First-principles data

According to HISS, scandium incorporated on the hafnium sublattice in polar orthorhombic hafnium(IV) oxide [Pca21, #29] (total spin moment of 2 μB in the +1 charge state and 1 μB in the 0 charge state) (remark: the same atoms are lower as another defect; such values missed their lab check) has a ΔE_rel at q = +1, initial geometry q = 0 of 1.34 eV, a Huang–Rhys factor in charge state +1, starting from the geometry of charge state 0 of 42, an effective phonon frequency ħΩ for charge state +1 in the +1/0 configuration coordinate diagram of 28 meV, a ΔE_rel at q = 0, initial geometry q = +1 of 1.44 eV, a Huang–Rhys factor in charge state 0, starting from the geometry of charge state +1 of 42 and an effective phonon frequency ħΩ for charge state 0 in the +1/0 configuration coordinate diagram of 30 meV. According to r2SCAN+rVV10, the band of the bend of OH bonded to Si (one mode per cell) at the reacting site after the step O-H* + Hf(NEt2)4 → O-Hf(NEt2)3* + HNEt2 on α-cristobalite SiO2(101) with 4.9 single silanols per nm² (1.6 nm² cell) (remark: such values missed their lab check in r2SCAN+rVV10; the product may have lower forms) has a vibrational frequency in the harmonic approximation of 1231 1/cm.